DFT results

## Sc2CuAg in P4/mmm
DFT (r2SCAN) results
remark: doubtful
electronic DOS in a window of about ±0.2 eV centered on the Fermi energy: 0.695 states/eV per atom
average Fermi velocity: 4.075 10⁵ m/s

## hexagonal HfSi2 in P6222, lattice parameters set to VSi2 values
DFT (r2SCAN) results
lowest optical phonon frequency at Γ (imaginary shown as negative): 106.6 cm⁻¹

## tetragonal HfPt2Ag in I4/mmm
DFT (r2SCAN) results
formation energy from the elements: -0.82 eV atom⁻¹

## orthorhombic CdMg2S2Se in Cmc21
EV93 results
average electronic part of the relative permittivity: 4.357
zero-frequency electronic refractive index (directional average): 2.087

## cubic Rb2NaScCl6 in Fm-3m
evGW0@r2SCAN results
strong optical absorption onset E_onset at 10 μm⁻¹: 8.398 eV
optical reflectivity at a wavelength of 589 nm: 4.931 %
RI at 589 nm: 1.571
extinction coefficient k at 589 nm: 0.000
RI at 193 nm: 1.716
extinction coefficient k at 193 nm: 0.000

## orthorhombic ordered Hg0.5Cd0.5Te in Pmc21
DFT (r2SCAN) results
density: 6.662 g/cm^3
average nearest-neighbour interatomic distance: 2.839 Å
a-axis length: 4.641 Å
b lattice parameter: 8.020 Å
unit cell dimension c: 7.610 Å
⟨dNN⟩ (Hg site, 4-fold coordination): 2.848 Å

## tetragonal YTiWIr2 in I-4m2
DFT-PBEsol results
basal-plane ρλ: 11.60 10⁻¹⁶ Ω m²
ρλ along the c-axis: 19.66 10⁻¹⁶ Ω m²
Poisson's ratio from the Hill-averaged bulk and shear moduli: 0.355
polycrystalline P-wave velocity: 4.645 km s⁻¹
transverse sound velocity vt of the polycrystalline aggregate: 2.200 km s⁻¹
θD^el: 276.4 K

## CsK3Au2Sb2 in Pm
DFT (r2SCAN) results
remark: without LO-TO splitting
ω_max(Γ): 177 cm⁻¹